a learned potential, on slabs that it relaxed and DFT didn't predicts that Lu₂O₂Te [No. 164] has an area-weighted surface energy of the Wulff shape (MLIP-relaxed slabs, no DFT relaxation) of 0.66 J m-2, a Wulff area fraction of the main facet family from slabs relaxed with a machine-learning potential but not with DFT of 90 %, a flatness of the Wulff polyhedron based on surface slabs relaxed only with a machine-learned force field of 1, an elongation of the Wulff polyhedron based on surface slabs relaxed by a machine-learned force field instead of DFT of 1.4 and an equilibrium morphology sphericity (slabs optimised by ML potential, not by DFT) of 0.81. a learned potential, on slabs that it relaxed and DFT didn't gives TlTmS2 [R-3m] an area-weighted surface energy of the Wulff shape (MLIP-relaxed slabs, no DFT relaxation) of 0.46 J m-2, a Wulff area fraction of the main facet family from slabs relaxed with a machine-learning potential but not with DFT of 43 %, a flatness of the Wulff polyhedron based on surface slabs relaxed only with a machine-learned force field of 1.96, an elongation of the Wulff polyhedron based on surface slabs relaxed by a machine-learned force field instead of DFT of 1 and an equilibrium morphology sphericity (slabs optimised by ML potential, not by DFT) of 0.83. a learned potential, on slabs that it relaxed and DFT didn't predicts that La2TeF4 [R-3m] has an area-weighted surface energy of the Wulff shape (MLIP-relaxed slabs, no DFT relaxation) of 0.75 J m-2, a Wulff area fraction of the main facet family from slabs relaxed with a machine-learning potential but not with DFT of 48 %, a flatness of the Wulff polyhedron based on surface slabs relaxed only with a machine-learned force field of 1, an elongation of the Wulff polyhedron based on surface slabs relaxed by a machine-learned force field instead of DFT of 1.19 and an equilibrium morphology sphericity (slabs optimised by ML potential, not by DFT) of 0.93. a learned potential, on slabs that it relaxed and DFT didn't predicts that TlHf₂ZrS₆ [No. 189] has an area-weighted surface energy of the Wulff shape (MLIP-relaxed slabs, no DFT relaxation) of 0.27 J m-2, a Wulff area fraction of the main facet family from slabs relaxed with a machine-learning potential but not with DFT of 75 %, a flatness of the Wulff polyhedron based on surface slabs relaxed only with a machine-learned force field of 5.8, an elongation of the Wulff polyhedron based on surface slabs relaxed by a machine-learned force field instead of DFT of 1 and an equilibrium morphology sphericity (slabs optimised by ML potential, not by DFT) of 0.58. a learned potential, on slabs that it relaxed and DFT didn't predicts that rutile nickel difluoride has an area-weighted surface energy of the Wulff shape (MLIP-relaxed slabs, no DFT relaxation) of 0.88 J m-2, a Wulff area fraction of the main facet family from slabs relaxed with a machine-learning potential but not with DFT of 46 %, a flatness of the Wulff polyhedron based on surface slabs relaxed only with a machine-learned force field of 1, an elongation of the Wulff polyhedron based on surface slabs relaxed by a machine-learned force field instead of DFT of 1.1 and an equilibrium morphology sphericity (slabs optimised by ML potential, not by DFT) of 0.93. a learned potential, on slabs that it relaxed and DFT didn't predicts that SrGaC₃ [No. 191] has an area-weighted surface energy of the Wulff shape (MLIP-relaxed slabs, no DFT relaxation) of 1.14 J m-2, a Wulff area fraction of the main facet family from slabs relaxed with a machine-learning potential but not with DFT of 47 %, a flatness of the Wulff polyhedron based on surface slabs relaxed only with a machine-learned force field of 2.95, an elongation of the Wulff polyhedron based on surface slabs relaxed by a machine-learned force field instead of DFT of 1 and an equilibrium morphology sphericity (slabs optimised by ML potential, not by DFT) of 0.79. a learned potential, on slabs that it relaxed and DFT didn't gives CrB-type LaGa an area-weighted surface energy of the Wulff shape (MLIP-relaxed slabs, no DFT relaxation) of 0.95 J m-2, a Wulff area fraction of the main facet family from slabs relaxed with a machine-learning potential but not with DFT of 43 %, a flatness of the Wulff polyhedron based on surface slabs relaxed only with a machine-learned force field of 1.31, an elongation of the Wulff polyhedron based on surface slabs relaxed by a machine-learned force field instead of DFT of 1.06 and an equilibrium morphology sphericity (slabs optimised by ML potential, not by DFT) of 0.89. a learned potential, on slabs that it relaxed and DFT didn't gives BaCdOSe [No. 186] (face: (1 1 6)) an area-weighted surface energy of the Wulff shape (MLIP-relaxed slabs, no DFT relaxation) of 0.66 J m-2, a Wulff area fraction of the main facet family from slabs relaxed with a machine-learning potential but not with DFT of 66 %, a flatness of the Wulff polyhedron based on surface slabs relaxed only with a machine-learned force field of 1, an elongation of the Wulff polyhedron based on surface slabs relaxed by a machine-learned force field instead of DFT of 1.97, an equilibrium morphology sphericity (slabs optimised by ML potential, not by DFT) of 0.88 and an A({116})/A_total in the Wulff construction (slabs relaxed by MLIP only, not DFT) of 34 %. a learned potential, on slabs that it relaxed and DFT didn't gives SrGaSiH [No. 156] (face: (0 0 1)) an area-weighted surface energy of the Wulff shape (MLIP-relaxed slabs, no DFT relaxation) of 0.98 J m-2, a Wulff area fraction of the main facet family from slabs relaxed with a machine-learning potential but not with DFT of 25 %, a flatness of the Wulff polyhedron based on surface slabs relaxed only with a machine-learned force field of 1.19, an elongation of the Wulff polyhedron based on surface slabs relaxed by a machine-learned force field instead of DFT of 1, an equilibrium morphology sphericity (slabs optimised by ML potential, not by DFT) of 0.94 and an A({001})/A_total in the Wulff construction (slabs relaxed by MLIP only, not DFT) of 25 %. a learned potential, on slabs that it relaxed and DFT didn't gives NdPO₄ (neodymium orthophosphate) [No. 21] an area-weighted surface energy of the Wulff shape (MLIP-relaxed slabs, no DFT relaxation) of 0.75 J m-2, a Wulff area fraction of the main facet family from slabs relaxed with a machine-learning potential but not with DFT of 39 %, a flatness of the Wulff polyhedron based on surface slabs relaxed only with a machine-learned force field of 1.07, an elongation of the Wulff polyhedron based on surface slabs relaxed by a machine-learned force field instead of DFT of 2.31 and an equilibrium morphology sphericity (slabs optimised by ML potential, not by DFT) of 0.79. a learned potential, on slabs that it relaxed and DFT didn't gives RePt₂Au₂ [No. 164] (face: (0 0 1)) an area-weighted surface energy of the Wulff shape (MLIP-relaxed slabs, no DFT relaxation) of 1.74 J m-2, a Wulff area fraction of the main facet family from slabs relaxed with a machine-learning potential but not with DFT of 38 %, a flatness of the Wulff polyhedron based on surface slabs relaxed only with a machine-learned force field of 1.58, an elongation of the Wulff polyhedron based on surface slabs relaxed by a machine-learned force field instead of DFT of 1, an equilibrium morphology sphericity (slabs optimised by ML potential, not by DFT) of 0.88 and an A({001})/A_total in the Wulff construction (slabs relaxed by MLIP only, not DFT) of 38 %. a learned potential, on slabs that it relaxed and DFT didn't gives Y₅I [No. 164] (face: (0 0 1)) an area-weighted surface energy of the Wulff shape (MLIP-relaxed slabs, no DFT relaxation) of 0.71 J m-2, a Wulff area fraction of the main facet family from slabs relaxed with a machine-learning potential but not with DFT of 45 %, a flatness of the Wulff polyhedron based on surface slabs relaxed only with a machine-learned force field of 2.03, an elongation of the Wulff polyhedron based on surface slabs relaxed by a machine-learned force field instead of DFT of 1, an equilibrium morphology sphericity (slabs optimised by ML potential, not by DFT) of 0.85 and an A({001})/A_total in the Wulff construction (slabs relaxed by MLIP only, not DFT) of 45 %. a learned potential, on slabs that it relaxed and DFT didn't gives GdBC [No. 187] (face: (0 0 1)) an area-weighted surface energy of the Wulff shape (MLIP-relaxed slabs, no DFT relaxation) of 1.31 J m-2, a Wulff area fraction of the main facet family from slabs relaxed with a machine-learning potential but not with DFT of 90 %, a flatness of the Wulff polyhedron based on surface slabs relaxed only with a machine-learned force field of 1, an elongation of the Wulff polyhedron based on surface slabs relaxed by a machine-learned force field instead of DFT of 1.75, an equilibrium morphology sphericity (slabs optimised by ML potential, not by DFT) of 0.89 and an A({001})/A_total in the Wulff construction (slabs relaxed by MLIP only, not DFT) of 3 %. a learned potential, on slabs that it relaxed and DFT didn't predicts that Sr₂H₃I [No. 164] (face: (0 0 1)) has an area-weighted surface energy of the Wulff shape (MLIP-relaxed slabs, no DFT relaxation) of 0.46 J m-2, a Wulff area fraction of the main facet family from slabs relaxed with a machine-learning potential but not with DFT of 69 %, a flatness of the Wulff polyhedron based on surface slabs relaxed only with a machine-learned force field of 1, an elongation of the Wulff polyhedron based on surface slabs relaxed by a machine-learned force field instead of DFT of 1.07, an equilibrium morphology sphericity (slabs optimised by ML potential, not by DFT) of 0.89 and an A({001})/A_total in the Wulff construction (slabs relaxed by MLIP only, not DFT) of 14 %. a learned potential, on slabs that it relaxed and DFT didn't gives ScTiSb [No. 63] an area-weighted surface energy of the Wulff shape (MLIP-relaxed slabs, no DFT relaxation) of 1.10 J m-2, a Wulff area fraction of the main facet family from slabs relaxed with a machine-learning potential but not with DFT of 43 %, a flatness of the Wulff polyhedron based on surface slabs relaxed only with a machine-learned force field of 1.73, an elongation of the Wulff polyhedron based on surface slabs relaxed by a machine-learned force field instead of DFT of 1 and an equilibrium morphology sphericity (slabs optimised by ML potential, not by DFT) of 0.85. a learned potential, on slabs that it relaxed and DFT didn't gives Eu₂O₂S [No. 164] (face: (0 0 1)) an area-weighted surface energy of the Wulff shape (MLIP-relaxed slabs, no DFT relaxation) of 0.84 J m-2, a Wulff area fraction of the main facet family from slabs relaxed with a machine-learning potential but not with DFT of 90 %, a flatness of the Wulff polyhedron based on surface slabs relaxed only with a machine-learned force field of 1, an elongation of the Wulff polyhedron based on surface slabs relaxed by a machine-learned force field instead of DFT of 1.13, an equilibrium morphology sphericity (slabs optimised by ML potential, not by DFT) of 0.83 and an A({001})/A_total in the Wulff construction (slabs relaxed by MLIP only, not DFT) of 10 %. a learned potential, on slabs that it relaxed and DFT didn't gives EuSF [P4/nmm] an area-weighted surface energy of the Wulff shape (MLIP-relaxed slabs, no DFT relaxation) of 0.85 J m-2, a Wulff area fraction of the main facet family from slabs relaxed with a machine-learning potential but not with DFT of 31 %, a flatness of the Wulff polyhedron based on surface slabs relaxed only with a machine-learned force field of 1.24, an elongation of the Wulff polyhedron based on surface slabs relaxed by a machine-learned force field instead of DFT of 1 and an equilibrium morphology sphericity (slabs optimised by ML potential, not by DFT) of 0.92. a learned potential, on slabs that it relaxed and DFT didn't gives Li₂Mg₃F₈ [No. 12] an area-weighted surface energy of the Wulff shape (MLIP-relaxed slabs, no DFT relaxation) of 0.57 J m-2, a Wulff area fraction of the main facet family from slabs relaxed with a machine-learning potential but not with DFT of 45 %, a flatness of the Wulff polyhedron based on surface slabs relaxed only with a machine-learned force field of 1.97, an elongation of the Wulff polyhedron based on surface slabs relaxed by a machine-learned force field instead of DFT of 1.05 and an equilibrium morphology sphericity (slabs optimised by ML potential, not by DFT) of 0.84. a learned potential, on slabs that it relaxed and DFT didn't predicts that ScNbO4 [I41md] has an area-weighted surface energy of the Wulff shape (MLIP-relaxed slabs, no DFT relaxation) of 1.17 J m-2, a Wulff area fraction of the main facet family from slabs relaxed with a machine-learning potential but not with DFT of 66 %, a flatness of the Wulff polyhedron based on surface slabs relaxed only with a machine-learned force field of 1, an elongation of the Wulff polyhedron based on surface slabs relaxed by a machine-learned force field instead of DFT of 1.97 and an equilibrium morphology sphericity (slabs optimised by ML potential, not by DFT) of 0.85. a learned potential, on slabs that it relaxed and DFT didn't predicts that α-Mg3Bi2 [P-3m1] (face: (0 0 1)) has an area-weighted surface energy of the Wulff shape (MLIP-relaxed slabs, no DFT relaxation) of 0.50 J m-2, a Wulff area fraction of the main facet family from slabs relaxed with a machine-learning potential but not with DFT of 69 %, a flatness of the Wulff polyhedron based on surface slabs relaxed only with a machine-learned force field of 1, an elongation of the Wulff polyhedron based on surface slabs relaxed by a machine-learned force field instead of DFT of 1.17, an equilibrium morphology sphericity (slabs optimised by ML potential, not by DFT) of 0.90 and an A({001})/A_total in the Wulff construction (slabs relaxed by MLIP only, not DFT) of 6 %. a learned potential, on slabs that it relaxed and DFT didn't predicts that EuF₃ (europium trifluoride) [No. 63] has an area-weighted surface energy of the Wulff shape (MLIP-relaxed slabs, no DFT relaxation) of 0.68 J m-2, a Wulff area fraction of the main facet family from slabs relaxed with a machine-learning potential but not with DFT of 32 %, a flatness of the Wulff polyhedron based on surface slabs relaxed only with a machine-learned force field of 1.37, an elongation of the Wulff polyhedron based on surface slabs relaxed by a machine-learned force field instead of DFT of 1 and an equilibrium morphology sphericity (slabs optimised by ML potential, not by DFT) of 0.89. a learned potential, on slabs that it relaxed and DFT didn't gives Gd₂O₂(OH)Cl [No. 6] an area-weighted surface energy of the Wulff shape (MLIP-relaxed slabs, no DFT relaxation) of 0.71 J m-2, a Wulff area fraction of the main facet family from slabs relaxed with a machine-learning potential but not with DFT of 36 %, a flatness of the Wulff polyhedron based on surface slabs relaxed only with a machine-learned force field of 1.79, an elongation of the Wulff polyhedron based on surface slabs relaxed by a machine-learned force field instead of DFT of 1.1 and an equilibrium morphology sphericity (slabs optimised by ML potential, not by DFT) of 0.83. a learned potential, on slabs that it relaxed and DFT didn't predicts that CaAl₂Si₂ [No. 164] (face: (0 0 1)) has an area-weighted surface energy of the Wulff shape (MLIP-relaxed slabs, no DFT relaxation) of 0.85 J m-2, a Wulff area fraction of the main facet family from slabs relaxed with a machine-learning potential but not with DFT of 81 %, a flatness of the Wulff polyhedron based on surface slabs relaxed only with a machine-learned force field of 1, an elongation of the Wulff polyhedron based on surface slabs relaxed by a machine-learned force field instead of DFT of 1.06, an equilibrium morphology sphericity (slabs optimised by ML potential, not by DFT) of 0.86 and an A({001})/A_total in the Wulff construction (slabs relaxed by MLIP only, not DFT) of 13 %. a learned potential, on slabs that it relaxed and DFT didn't gives NaCuO₂ (sodium cuprate(III)) [No. 63] (face: (0 1 0)) an area-weighted surface energy of the Wulff shape (MLIP-relaxed slabs, no DFT relaxation) of 0.73 J m-2, a Wulff area fraction of the main facet family from slabs relaxed with a machine-learning potential but not with DFT of 72 %, a flatness of the Wulff polyhedron based on surface slabs relaxed only with a machine-learned force field of 1.54, an elongation of the Wulff polyhedron based on surface slabs relaxed by a machine-learned force field instead of DFT of 1.76, an equilibrium morphology sphericity (slabs optimised by ML potential, not by DFT) of 0.78 and an A({010})/A_total in the Wulff construction (slabs relaxed by MLIP only, not DFT) of 0.0 %.